rev-vdW-DF2//r2SCAN+rVV10 gives the reaction [C5H7O2]* + Ru(chd)(CO)3 → [C5H7O2]Ru(chd)(CO)2* + CO (Ru(chd)(CO)3 = tricarbonyl(1,3-cyclohexadiene)ruthenium) at a full inhibitor layer of acetylacetone (enol) (bound by Hacac + NH2* → C5H7O2* + NH3; 3.4 per nm²), less one molecule per cell, on amorphous Si3N4, surface groups: 4.3 NH2/nm² + 4.3 NH/nm² (1.16 nm² supercell) (remark: not checked against measurements; a lower path may exist; from a constrained structure, not a true saddle; its edge-sharing tetrahedra may be unusually reactive; one patch of a glass that a learned potential made; the slab has a lower form) a transition-state energy referenced to the reactants at infinite separation of 1.20 eV and an activation energy from the adsorbed state of 1.88 eV.

ωB97M-V//r2SCAN+rVV10 gives the reaction O-H* + HfCl4 → O-HfCl3* + HCl at a full inhibitor layer of butanoic acid (bound by nPrCOOH + OH* → C4H7O2* + H2O; 3.4 per nm²), less one molecule per cell, on amorphous SiO2 with 4.1 OH per nm² (1.45 nm² cell) (remark: not checked against measurements; an unconfirmed saddle; one patch of a glass that a learned potential made; the slab has a lower form) a transition-state energy referenced to the reactants at infinite separation of -1.11 eV, an activation energy from the adsorbed state of 0.87 eV and a change in transition-state energy due to the inhibitor (inhibited − uninhibited, most favorable site on each) of -0.39 eV.

r2SCAN+rVV10 predicts that the reaction Ru(dmbd)(CO)3 → C9H9O3Ru* + H* (by C-H scission; Ru(dmbd)(CO)3 = tricarbonyl(2,3-dimethylbutadiene)ruthenium) at a full inhibitor layer of butylphosphonic acid (bound by BuPO3H2 → PC4H10O3* + ½ H2; 5.7 per nm²) on clean (0001) surface of ruthenium (1.57 nm² supercell) (remark: not checked against measurements; a structure isn't fully relaxed; a surface atom is drawn up, over an unknown barrier; from a constrained structure, not a true saddle; the reference layer relaxed to a lower form) has a transition-state energy referenced to the reactants at infinite separation of 7.82 eV, an activation energy from the adsorbed state of 8.31 eV and a change in transition-state energy due to the inhibitor (inhibited − uninhibited, most favorable site on each) of 11.67 eV.

ωB97M-V//r2SCAN+rVV10 gives the reaction [C2H3O2]* + Mo(CO)6 → [C2H3O2]Mo(CO)5* + CO at a full inhibitor layer of acetic acid (bound by AcOH + OH* → C2H3O2* + H2O; 5.4 per nm²) on amorphous Al2O3 with 7.2 OH per nm² (1.11 nm² cell) (remark: not checked against measurements; one patch of a glass that a learned potential made; the reference layer relaxed to a lower form; the slab has a lower form) a transition-state energy referenced to the reactants at infinite separation of 0.58 eV, an activation energy from the adsorbed state of 1.22 eV, a reaction energy before product desorption, relative to the separated reactants of 0.03 eV and an overall reaction energy, separated reactants to separated products of 0.20 eV.

optB88-vdW//r2SCAN+rVV10 predicts that the reaction [C4H12NSi]* + Ru(tmm)(CO)3 → [C4H12NSi]Ru(tmm)(CO)2* + CO (Ru(tmm)(CO)3 = tricarbonyl(trimethylenemethane)ruthenium) at a full inhibitor layer of bis(dimethylamino)dimethylsilane (bound by SiMe2(NMe2)2 + H* → SiC4H12N* + C2H7N; 1.7 per nm²) on amorphous HfO2 with 6.7 OH per nm² (1.19 nm² cell) (remark: not checked against measurements; an unconfirmed saddle; one patch of a glass that a learned potential made) has a transition-state energy referenced to the reactants at infinite separation of 1.28 eV and an activation energy from the adsorbed state of 1.98 eV.

r2SCAN+rVV10 gives the reaction [CH2O]* + Hf(NEtMe)4 → NEtMe* + [CH2O]Hf(NEtMe)3* (Hf(NEtMe)4 = tetrakis(ethylmethylamido)hafnium) at a full inhibitor layer of trimethoxy(propyl)silane (bound by Si(nPr)(OMe)3 → SiC5H13O2* + CH2O* + ½ H2; 2.0 per nm²) on clean (110) surface of tungsten (1.48 nm² supercell) (remark: not checked against measurements; other bonds change too) a transition-state energy referenced to the reactants at infinite separation of 1.26 eV, an activation energy from the adsorbed state of 2.26 eV and a reaction energy before product desorption, relative to the separated reactants of 0.06 eV.